Formula; System; Method; Remark; Result
clean Ru(0001) surface; "reaction Ru(tmm)(CO)3 → Ru(tmm)(CO)3* (between the inhibitors; Ru(tmm)(CO)3 = tricarbonyl(trimethylenemethane)ruthenium) at a full inhibitor layer of acetylacetone (enol) (bound by Hacac → C5H7O2* + ½ H2; 2.5 per nm²), less one molecule per cell,, 1.57 nm² surface unit cell"; optB88-vdW//r2SCAN+rVV10; "not checked against measurements; the top may be a constrained point on the way into the layer"; "transition-state energy (relative to the separated reactants) -0.48 eV; activation barrier (from the adsorbed state) 0.37 eV"
pristine TiN(100); "reaction [C4H9S]* + Ru(C6H6)(chd) → [C4H9S]Ru(C6H6)* + chd (Ru(C6H6)(chd) = (benzene)(1,3-cyclohexadiene)ruthenium) at a full inhibitor layer of butanethiol (bound by BuSH → C4H9S* + ½ H2; 5.6 per nm²), 1.78 nm² surface unit cell"; r2SCAN+rVV10; "not checked against measurements; from a constrained structure, not a true saddle; its electronic state is in doubt; the reference layer relaxed to a lower form"; "transition-state energy (relative to the separated reactants) 5.18 eV; activation barrier (from the adsorbed state) 5.65 eV"
amorphous Si3N4 with 4.3 NH2 and 4.3 NH per nm²; "reaction RuO4 → RuO4* (in which the surface's Si-N bond parts) at a full inhibitor layer of HCOOH (bound by HCOOH + NH2* → CHO2* + NH3; 4.3 per nm²), 1.16 nm² cell"; rev-vdW-DF2//r2SCAN+rVV10; "not checked against measurements; from a constrained structure, not a true saddle; its edge-sharing tetrahedra may be unusually reactive; one patch of a glass that a learned potential made; other bonds change too; the slab has a lower form"; "transition-state energy (relative to the separated reactants) 3.28 eV; activation barrier (from the adsorbed state) 3.72 eV; shift of the transition-state energy by the inhibitor (inhibited less uninhibited surface, each at its best site) 2.95 eV"
regular-density glassy SiO2 (structure created by bond switching); reaction Si-O + HF → Si-F + H-O of one molecule with one Si-O bond, at one Si–O–Si linkage of 143°, 1.64 Å breaking bond selected for a low-energy final state, target Si bonded to 4 O, leaving O to 2 Si; PBE0-D3(BJ) on r2SCAN+rVV10 geometries; "barely checked against measurements; the glass is a bond-switching model; probably about 0.2 eV too low, to judge by coupled cluster on molecules"; "transition-state energy (relative to the free gas and the empty glass) 0.71 eV; activation barrier (from the molecule's lowest state beside the bond) 1.03 eV"
amorphous Al2O3 with 7.2×10¹⁴ OH/cm²; "reaction Mo(CO)6 → Mo(CO)5* + CO at a full inhibitor layer of 1-octanethiol (bound by OctSH + OH* → C8H17S* + H2O; 4.5 per nm²), 1.11 nm² surface unit cell"; HSE06-D3(BJ)//r2SCAN+rVV10; "not checked against measurements; from a constrained structure, not a true saddle; one patch of a glass that a learned potential made; the slab has a lower form"; "transition-state energy (relative to the separated reactants) 4.11 eV; activation barrier (from the adsorbed state) 4.55 eV"
clean Mo(110) surface; "reaction Mo(CO)6 → Mo(CO)5* + CO* at a full inhibitor layer of trimethoxy(phenyl)silane (bound by SiPh(OMe)3 → SiC9H13O3* + ½ H2; 1.3 per nm²), 1.54 nm² surface unit cell"; optB88-vdW//r2SCAN+rVV10; "not checked against measurements; from a constrained structure, not a true saddle"; "transition-state energy (relative to the separated reactants) -2.87 eV; shift of the transition-state energy by the inhibitor (inhibited less uninhibited surface, each at its best site) 1.45 eV"
clean Cu(111) surface; "reaction [C5H4N]* + Hf(MeCp)2Me(OMe) → Me* + [C5H4N]Hf(MeCp)2(OMe)* (Hf(MeCp)2Me(OMe) = methoxo(methyl)bis(methylcyclopentadienyl)hafnium) at a full inhibitor layer of pyridine (bound by pyridine → C5H4N* + ½ H2; 4.7 per nm²), less one molecule per cell,, 1.48 nm² surface unit cell"; rev-vdW-DF2//r2SCAN+rVV10; "not checked against measurements; from a constrained structure, not a true saddle"; "transition-state energy (relative to the separated reactants) 1.85 eV; activation barrier (from the adsorbed state) 2.67 eV"
HfO2 in the amorphous state; reaction Hf-O + H2 → Hf-H + H-O of one molecule with one Hf-O bond, at one representative 2.17 Å Hf–O bond, attacked Hf coordinated by 7 O, leaving O by 4 Hf at 101°, 106° and 130° to that bond; PBE0-D3(BJ) on r2SCAN+rVV10 geometries; "barely checked against measurements; a learned potential made the glass; probably about 0.2 eV too low, to judge by coupled cluster on molecules; the search is unsure in glasses with a metal; the attacked bond doesn't fully break"; "transition-state energy (relative to the free gas and the empty glass) 2.05 eV; activation barrier (from the molecule's lowest state beside the bond) 1.75 eV"
bare W(110); "reaction [CH2O]* + Hf(MeCp)2Me(OMe) → Me* + [CH2O]Hf(MeCp)2(OMe)* (Hf(MeCp)2Me(OMe) = methoxo(methyl)bis(methylcyclopentadienyl)hafnium) at a full inhibitor layer of trimethoxy(propyl)silane (bound by Si(nPr)(OMe)3 → SiC5H13O2* + CH2O* + ½ H2; 2.0 per nm²), 1.48 nm² cell"; rev-vdW-DF2//r2SCAN+rVV10; "not checked against measurements; from a constrained structure, not a true saddle"; "transition-state energy (relative to the separated reactants) 1.08 eV; activation barrier (from the adsorbed state) 2.09 eV"